compound, case, method, Si-Cl Wiberg bond order (bond to the leaving group), intrinsic atomic orbital charge on the central Si [e], intrinsic atomic orbital charge on the leaving Cl [e]
the second transition state in the aqueous cleavage of the Si-Cl bond of Si(SiH3)3-Cl (a cluster model of silicon after a halogen's etch) by OH⁻, "4 further explicit waters, etchant at 1 mol/L, associative path; at this point: Si-Cl breaks and 2 H transfers", ωB97M-V/SMD//B3LYP-D4, 0.23, 0.38, -0.72